First-principles data

formula & symmetry & system & theory & remark & result \\
\hline
aqueous Si–O cleavage reaction between NH$_{2}$OH (reacting at its O site) and Si(OSiH$_{3}$)$_{3}$-OH (a molecular model of SiO$_{2}$) & - & 3 further explicit waters, etchant at 1 mol/L, associative path & r2SCAN-D4/SMD//B3LYP-D4 & this method missed its lab check & Gibbs free energy barrier at 25 °C (largest rise from the reactants or any preceding minimum) 74.8 kJ mol⁻¹; common logarithm of the transition-state theory (TST) rate per bond per second in 1 molar etchant at 25 °C -0.3 \\
the gas-phase reaction CF2Cl2 → CFCl2 + F & - & - & a collision-limit estimate on ωB97M-V//PBE0-D3(BJ) & not checked against measurements & upper bound on log10(k∞/s⁻¹) at 200 °C -35.0; upper bound on log10(k∞/s⁻¹) at 300 °C -25.7; upper bound on log10(k∞/s⁻¹) at 400 °C -19.2 \\
cubic In$_{2}$O$_{3}$ & - & Na atom occupying an In lattice site, C2-symmetric In site, neutral & r2SCAN + T-matrix and Boltzmann transport & this method missed its lab check & 300 K lattice thermal conductivity at a defect density of 1E17 cm-3 13.4 W/mK; κ$_{lat}$(300 K) at a defect concentration of 1×10¹⁸ cm⁻³ 13.4 W/mK; lattice thermal conductivity (LTC) with 1 × 10^19 defects/cm^3 at T = 300 K 13.0 W/mK; phonon thermal conductivity at 300 K and a defect density of 1 × 10²⁰ cm⁻³ 10.6 W/mK; lattice thermal conductivity at 300 K for a defect concentration of 1 × 10²¹ cm⁻³ 5.78 W/mK \\
bimolecular gas-phase insertion step GeH$_{2}$ + SiH$_{4}$ → GeH$_{3}$SiH$_{3}$ & - & - & ωB97X-D3(BJ) & - & length of the reacting Si–H bond in the first reactant 1.48 Å; Mayer bond order of the first reactant's reacting silicon–hydrogen bond 0.96; net charge on the Si atom in reactant 1 by Hirshfeld partitioning 0.29 e \\
Al(Me-AMD)(C$_{2}$H$_{5}$) adsorbed on Al/Sc-terminated Al$_{3}$Sc(111) & - & Me-amd: N,N'-dimethylacetamidinate & RPBE//rev-vdW-DF2 & the same calculation in rev-vdW-DF2 missed its lab check & E$_{form}$ using solid Al and CH$_{4}$, NH$_{3}$ and H$_{2}$ gases as references 5.89 eV \\
breakdown of Ti(NH)Cl$_{4}$ already adsorbed on N/Ti-terminated TiN(100) into TiCl$_{4}$* and NH* & - & - & harmonic transition-state theory on r2SCAN+rVV10//rev-vdW-DF2 & the same calculation in rev-vdW-DF2 missed its lab check on barriers; the barrier may be too low, as DFT didn't follow the whole path & log10 of the forward rate constant in s⁻¹ at 200 °C -10.0; log10 of the forward rate constant in s⁻¹ at 300 °C -6.0; log10 of the forward rate constant in s⁻¹ at 400 °C -3.2; log10 of the reverse reaction rate per site in s⁻¹ at unit coverages and 300 °C -3.3 \\
the gas-phase dissociation Ni(NMe2)2 → Ni(NMe2) + NMe2 & - & - & ωB97M-V//ωB97X-D3(BJ) & not checked against measurements; a ground state's spin is unsure & bond cleavage energy at 0 K 2.80 eV \\
added Na atom in a-InGaZnO$_{4}$ & - & Fermi level at mid-gap & PBEsol on r2SCAN geometries & not checked against measurements; a learned potential made the glass & thermodynamically stable charge state 1 e \\
the gas-phase dissociative electron attachment e⁻ + AlCl2(NMe3) → AlCl2⁻ + NMe3 & - & - & PBE0-D3(BJ)//ωB97X-D3(BJ) & not checked against measurements & 0 K thermochemical threshold energy -0.81 eV \\
CaSi$_{2}$ & R-3m & stoichiometric crystal & RPBE + transition-state theory with r2SCAN vibrations & the same calculation in r2SCAN missed its lab check on diffusion in compounds; a lower path may exist & activation energy for net-transport (non-tracer) diffusion of Si along the c axis at 300 °C 4.47 eV; lg D of Si parallel to c at 100 °C, mass-transport diffusivity rather than tracer diffusivity, D in cm² s⁻¹ -57.9; lg D of Si parallel to c at 300 °C, mass-transport diffusivity rather than tracer diffusivity, D in cm² s⁻¹ -36.8; lg D of Si parallel to c at 400 °C, mass-transport diffusivity rather than tracer diffusivity, D in cm² s⁻¹ -31.0 \\
gaseous LuCl3 & - & - & PBE0-D3(BJ) & - & magnitude of the dipole moment 0.01 D; energy of the highest-lying occupied molecular orbital -9.13 eV; calculated HOMO/LUMO gap, ΔE$_{H}$-L 6.25 eV; zero point energy 7.4 kJ mol⁻¹; standard-state entropy at 298 K 346 J/(mol K); strongest IR band position (harmonic) 356 cm^-1 \\
single Ru atom adsorbed on a pseudomorphic Pd bilayer on Mo(110) & - & - & transition-state theory on r2SCAN+rVV10 & not checked against measurements; the adatom is metastable, as it's lower once it enters or rearranges the surface; the adatom is partly embedded, or the surface buckles under it; probably depends on the cell's size; the added element's arrangement is assumed; the prefactor is assumed, and may be tenfold off & exchange frequency per pathway with a surface atom at 25 °C 4.9 s⁻¹; exchange frequency per pathway with a surface atom at 100 °C 1200 s⁻¹; exchange frequency per pathway with a surface atom at 250 °C 610000 s⁻¹; exchange frequency per pathway with a surface atom at 400 °C 1.9e+07 s⁻¹ \\
InBr$_{3}$ sublimation as In$_{2}$Br$_{6}$ vapor (2 formula units per gas molecule) & - & layered structure, space group C2/m, 2 formula units per primitive cell & rev-vdW-DF2 & this method missed its lab check on differences between like compounds; probably too high, as the crystal has no thermal expansion or disorder; the volume may be wrong, to judge by measurements & sublimation entropy ΔS$_{sub}$ at 298 K and 1 bar 254 J/(mol K) \\
gas-phase NH$_{3}$ activation by IrH(CO)$_{3}$ through oxidative addition to yield IrH$_{2}$(NH$_{2}$)(CO)$_{3}$ & - & - & ωB97M-V//ωB97X-D3(BJ) & this method missed its lab check on activation energies & activation enthalpy at 298 K relative to the separated reactants on the singlet surface 123.3 kJ mol⁻¹ \\
gas-phase oxidative addition Rh(C2H4)2(acac) + SiH4 → RhH(C2H4)2(SiH3)(acac) & - & acac: acetylacetonate & transition-state theory with Eckart tunneling on PW6B95-D3(BJ)//ωB97X-D3(BJ) & the same calculation in ωB97M-V missed its lab check on rates; may be far slower at low pressure & log₁₀ of the rate coefficient in cm³ molecule⁻¹ s⁻¹ at 100 °C in the high-pressure limit -18.2; log₁₀ of the rate coefficient in cm³ molecule⁻¹ s⁻¹ at 200 °C in the high-pressure limit -17.2; log₁₀ of the rate coefficient in cm³ molecule⁻¹ s⁻¹ at 300 °C in the high-pressure limit -16.5; log₁₀ of the rate coefficient in cm³ molecule⁻¹ s⁻¹ at 400 °C in the high-pressure limit -16.0 \\
cleavage of the Si-N bond in Si(NH$_{2}$)$_{3}$-NH$_{2}$ (Si3N4 cluster model) by aqueous F⁻ in the presence of NH$_{4}$⁺ & - & 3 further explicit waters, etchant at 1 mol/L, its parts already together, associative path & ωB97M-V/SMD//B3LYP-D4 & this method missed its lab check; the change with temperature is unreliable; ωB97M-V's Si-N barriers are far below those from measured etch rates & Gibbs free energy barrier at 80 °C (largest rise from the reactants or any preceding minimum) 47.5 kJ mol⁻¹; log10 of the per-bond transition state theory rate in s⁻¹ at 80 °C with 1 M preformed etchant complex 5.8 \\
amorphous oxide with a metal composition of In:Ga:Zn = 10:1:1 & - & In atom (bonded to 5 O; 3.79 Å from the defect) at an O vacancy (charge +2; the missing O was bonded to 4 In; nearest metals In at 2.1 Å, In at 2.3 Å, In at 2.7 Å, In at 2.9 Å and In at 3.2 Å) & r2SCAN & not checked against measurements; a learned potential made the glass; without the cell's charged background, about 0.2 eV higher per unit of positive charge; with the core hole its sign may differ & initial-state ΔBE(In 1s) vs. the In mean in the defect-free film 0.09 eV; In 1s binding energy shift in the initial-state approximation, relative to the same atom without the defect 0.04 eV \\
amorphous SiO2 with 4.1 Si-CH3 per nm² & - & C atom (in C4H10Al; bonded to 3 H and C; one of 2 alike) of reacted AlEt3 (split into C4H10Al (on O) and C2H5 (on Si)), coverage 0.69 per nm² & PBEsol ΔSCF on r2SCAN+rVV10 geometries & its lab check passed, but had no case like this; one small patch, and a learned potential made the glass; other products may be lower & C 1s core-level binding energy (CLBE, from the surface's pre-adsorption vacuum level, aligned to one measured peak) 290.19 eV \\
bare Ru(0001) surface & - & ordered monolayer of the thiol C10H5F17S (R-SH → RS* + ½ H2, R = 1H,1H,2H,2H-perfluorodecyl), 3.17 molecules per nm², 2 per cell & rev-vdW-DF2 & - & number of gauche defects in the tails 1 per cell; mean molecule–substrate bond count 3 per molecule; bond length ⟨r(S_mol–Ru_surf)⟩ 2.36 Å \\
NO* on Si-terminated TiSi$_{2}$(021) (C49 phase, cell with a < c < b) & - & - & r2SCAN+rVV10//rev-vdW-DF2 & the same calculation in rev-vdW-DF2 missed its lab check on binding energies; the surface itself rearranges & free energy of adsorption with harmonic vibrational contributions at 200 °C and 10 Pa -1.44 eV; free energy of adsorption with harmonic vibrational contributions at 300 °C and 10 Pa -1.18 eV; free energy of adsorption with harmonic vibrational contributions at 400 °C and 10 Pa -0.92 eV \\
a-InGaZnO$_{4}$ (cooling rate 270 K/ps) & - & Ga atom (neighbours O at 1.84, 1.85, 1.99 and 2.10 Å; nearest metal In at 2.98 Å; 2.04 Å from the defect) with the most spin in its sphere at an O vacancy (charge +1; the missing O was bonded to 2 In and 1 Ga; nearest metals Ga at 2.0 Å, In at 2.3 Å, In at 2.6 Å, Zn at 2.8 Å and In at 3.1 Å) & LAK on r2SCAN geometries & a learned potential made the glass; this form is never the stable one in HSE06 & atomic s spin population ρ$_{s}$ in the PAW sphere 0.046 electrons; α minus β p-electron population in the atom's PAW sphere 0.040 electrons; d-orbital spin population in the atom's PAW sphere 0.004 electrons \\
Fe-doped monoclinic HfO$_{2}$ (P21/c) with Fe on 18.8% of cation sites and charge-compensating vacancies on 4.69% of O sites & - & stress-free, one quasi-random Hf26Fe6O61 cell & r2SCAN+rVV10 & - & monoclinic angle β 99.5 °; cell volume normalised by the number of cation sites 33.76 Å³; N↑ − N↓ spin moment per cell, starting from parallel spins 30 μB \\
[Sn(HO$_{2}$)$_{3}$(OH)$_{3}$]²⁻ anion in water & - & octahedral, singlet, ligand bound by 3 O, protonated at O ×3; ligand, in any protonation state: peroxide & B3LYP-D4/C-PCM with no outer waters & - & O–H distance for the bond involving the most positive hydrogen atom 0.970 Å; zero point energy E$_{ZP}$ 233.9 kJ mol⁻¹; Sn coordination number 6 \\
gaseous Co(CO)(NO)(PF3) & - & name: carbonyl(nitrosyl)(trifluorophosphine)cobalt & ωB97M-V without VV10//ωB97X-D3(BJ) & not checked against measurements; spin-contaminated & mean static electronic polarisability 13.0 Å³ \\